{"formula": "B3La2Na3O9", "sg": "Amm2", "xc": "HSE06", "calculated band gap [eV]": 5.49}
{"formula": "Ca2CuGe3", "sg": "P6/mmm", "xc": "r2SCAN", "nearest neighbours (Cu–Ge) [Å]": 2.32, "nearest neighbours (Ca–Ge) [Å]": 3.20}